Calculations on F₄GeK₂ (space group Cmcm, orthorhombic) with r2SCAN shifted to the HSE06 gap yield an onset of direct absorption at 1 per μm of 3.52 eV, a computed onset above band gap of 0.15 eV, an onset of direct absorption at 10 per μm of 3.52 eV, a direct absorption at 589 nm of 0.00 per μm and an efficiency of an ideal solar cell 0.5 μm thick by direct absorption of 1.2 %.
Calculations on C₄H₂F₂N₂O₃ (space group P2₁2₁2₁, orthorhombic) with r2SCAN+rVV10 shifted to the HSE06 gap yield an onset of direct absorption at 1 per μm of 5.05 eV, a computed onset above band gap of 0.03 eV, an onset of direct absorption at 10 per μm of 5.91 eV, a direct absorption at 589 nm of 0.00 per μm and an efficiency of an ideal solar cell 0.5 μm thick by direct absorption of 0.0 %.
With r2SCAN+U shifted to the HSE06 gap, we obtain for RbCeF4 (space group Pnma) an onset of direct absorption at 1 per μm of 4.80 eV, a computed onset above band gap of 0.06 eV, an onset of direct absorption at 10 per μm of 9.16 eV, a direct absorption at 589 nm of 0.00 per μm and an efficiency of an ideal solar cell 0.5 μm thick by direct absorption of 0.0 %.
Calculations on BaCa₂MgO₈Si₂ (space group P3̄, trigonal) with r2SCAN shifted to the HSE06 gap yield an onset of direct absorption at 1 per μm of 7.10 eV, a computed onset above band gap of 0.17 eV, an onset of direct absorption at 10 per μm of 7.67 eV, a direct absorption at 589 nm of 0.00 per μm and an efficiency of an ideal solar cell 0.5 μm thick by direct absorption of 0.0 %.